DFT results

Calculations on sulvanite Cu3NbS4 [P-43m] with the Bethe-Salpeter equation (on r2SCAN's bands) yield a BSE-calculated electron–hole binding energy of the lowest-lying spin-singlet exciton of 0.416 eV, an E(first non-dark singlet) − E(S1) of 79 meV and an exciton singlet–triplet splitting of 174.4 meV.